First-principles data

crystal	case	functional	remark	result
polar orthorhombic (Pca21) ZrO2 with Er on 6.25% of the cation sites and compensating vacancies on 1.56% of the O sites	(001) film at 0% biaxial strain, one quasi-random Zr30Er2O63 cell, uniform polarization reversal with oxygen crossing the cation planes, through Pbcm	r2SCAN+rVV10	not checked against measurements	transition-state energy for polarization switching, relative to the initial polar state 136.1 meV per formula unit; ΔE between final and initial polarization states, E$_{final}$ − E$_{initial}$, with dopants kept on their original sites 2.3 meV per formula unit; spontaneous polarisation along c, taken as half the switched charge 66.5 μC cm⁻²
polar Pca2₁ phase of HfO$_2$ with 6.25 cat.% Sc and 3.12 cat.% W	fully relaxed, one Hf$_{29}$Sc$_2$WO$_{64}$ SQS, uniform shift-across (SA) switching path through Pbcm, O passing through the cation planes	HSE06 on r2SCAN+rVV10 geometries	not checked against measurements	transition-state energy for polarization switching, relative to the initial polar state 195.0 meV per formula unit